Calculated properties

Calculations on a slab cut parallel to the (101̄1) plane of zirconium (thickness ~10 Å, Hf replacing the outermost Zr atoms) with DFT-r2SCAN yield an electronic density of states near the Fermi level (within about 0.2 eV) of 1.313 states/eV per atom.